When a surface Ir atom (bonded to 9 Ir, and to Cl and Ta of the adsorbate; 1.2 Å below the adsorbate-free surface's top heavy atom) beside reacted TaCl5 (split into Cl4Ta (on Ir and O) and Cl (on Ir)) on (2×2)-O_fcc/Ir(111) at θ_O = 0.25 (adsorbed at an areal density of 0.98/nm²) is calculated with r2SCAN+rVV10 (remark: other products may be lower), the d$_{min}$(Ir–Ir) is 2.66 Å, the maximum Ir–Ir bond length is 2.79 Å, the length of the Ir-Cl bond to the adsorbed species is 2.43 Å and the length of the Ir-Ta bond to the adsorbed species is 3.06 Å.